formula & space group & case & theory & remark & M$_{tot}$ per cell [μB] & largest single-site spin moment (m$_{max}$) [μB] \\
\hline
HfZr3O8 & Pmm2 & neutral Zr vacancy (site 2 of 2), 24-atom cell & PBE & doubtful: the moment doesn't fit the electron count, so bands are partly filled on this k-mesh & 3.028 & 0.543 \\